- LaTe2S (Cmcm), sheet, 1 layer: r2SCAN+D4 (remark: doubtful) E_vac − E_F 4.90 eV
- (11-20) TiNb3C2P2 surface (No. 156), 4.9 Å thick film: HSE06 E_vac − E_F 4.24 eV
- (010) Sc2SiSe surface (No. 63), 10.4 Å thick film: MS0 E_vac − E_F 3.37 eV
- (101) L10 VRh surface, 4.3 Å thick film: HSE06 (remark: doubtful: the cells may differ in a second way, such as a distortion that only some of them made, so their differences needn't come from the stated change) E_vac − E_F 4.58 eV
- Ru2O5 (C2/m), (001) surface, 9.7 Å film: BEEF-vdW E_vac − E_F 6.87 eV
- (100) YPd2Ge2 surface (No. 139), 8.4 Å thick film: rev-vdW-DF2 E_vac − E_F 4.50 eV
- AuCu5 (P-62m), (10-10) surface, 7.8 Å film: PBEsol E_vac − E_F 4.53 eV
- (110) Ba2Ca3Ag2 surface (No. 12), 4.2 Å thick film: PBEsol E_vac − E_F 2.48 eV
- Ag2In, thin film exposing the (101) face, t_film ≈ 8 Å, surface ∥ parent {610}_cubic, outermost In → Bi: HSE06 E_vac − E_F 4.16 eV
- ZrAg4, thin film exposing the (110) face, t_film ≈ 14 Å, surface ∥ parent {210}_cubic, outermost Ag → Zn: vdW-DF-cx E_vac − E_F 4.15 eV
- (0001) Mg3Ni2In2 surface (No. 166), 13.9 Å thick film: PBEsol E_vac − E_F 2.78 eV
- V8Pt, thin film exposing the (101) face, t_film ≈ 11 Å, surface ∥ parent {310}_cubic, outermost V → Ta: HSE06 (remark: doubtful: this k-mesh is coarse for a metal) E_vac − E_F 3.83 eV
- (10-10) La3ZnIn2 surface (No. 164), 14.1 Å thick film: HSE06 E_vac − E_F 3.10 eV
- YScAu2Ga2, thin film exposing the (11-20) face, thickness ~9 Å, Ag replacing the outermost Au atoms: HISS+SOC E_vac − E_F 4.18 eV
- NbMoSe4 (C2/m), sheet, 1 layer: mBEEF E_vac − E_F 5.82 eV
- Ba3LaO4 (C2/m), (010) surface, 5.7 Å film: r2SCAN E_vac − E_F 2.34 eV